Calculated properties

Q: What does HSE06 give for Y substituting for La in LaAuBi₂ (space group P4/nmm) (1/8 substitution)?
A: The density of electronic states g(E) within roughly 0.4 eV on either side of the Fermi level is 0.304 states/eV per atom.